Calculated properties

Calculations on a single Sr atom inserted into an amorphous SiN:H network with 20 at.% H (in the 0 charge state, mean over the most stable site of each cell) with DFT (r2SCAN) (remark: the glass is a bond-switching model; the guest binds to a flaw of the glass in some cells) yield an electrons lost by Sr according to Bader charge analysis of 1.60 e and a spin moment of the whole cell (N↑ − N↓) of 0 μB. Calculations on a single Sr adatom on suspended graphene with a tetravacancy made by removing one C atom and its three neighbours, each of its 6 edge atoms terminated by one H (at its adsorption site) with r²SCAN+rVV10 yield an electrons lost by Sr according to Bader charge analysis of 1.56 e, a site-projected moment of Sr (Hirshfeld scheme) of 0.00 μB, a spin moment of the whole cell (N↑ − N↓) of 0 μB and a shortest Sr–C distance d$_{min}$ of 2.60 Å. With DFT (r2SCAN), we obtain for an interstitial Sr impurity in carbon-doped silicon oxide (SiCOH) with 2 CH3 per 3 Si (q = +2, mean over supercells) (remark: the glass is a bond-switching model) a Bader charge of Sr at the transition state of migration of 1.72 e, a transition-state total magnetic moment for migration of 0 μB, a distance from Sr to its nearest atom at the transition state of migration of 2.41 Å and an elastic strain energy of the glass network at the migration transition state of 1.56 eV. Calculations on an extra Sr atom in organosilicate glass (SiCOH) with one methyl group to each Si (charge +2, mean over cells) with DFT (r2SCAN) (remark: the glass is a bond-switching model; a saddle is unconfirmed) yield a Bader charge of Sr at the transition state of migration of 1.71 e, a transition-state total magnetic moment for migration of 0 μB, a distance from Sr to its nearest atom at the transition state of migration of 2.43 Å and an elastic strain energy of the glass network at the migration transition state of 1.28 eV. Calculations on single Sr atom on suspended single-layer 1H-MoS$_{2}$ with one V_S in the top face (adsorption geometry, approach from the underside) with r²SCAN+rVV10 yield an electrons lost by Sr according to Bader charge analysis of 1.57 e, a site-projected moment of Sr (Hirshfeld scheme) of 0.01 μB, a spin moment of the whole cell (N↑ − N↓) of 2 μB and a shortest Sr–S distance d$_{min}$ of 2.70 Å.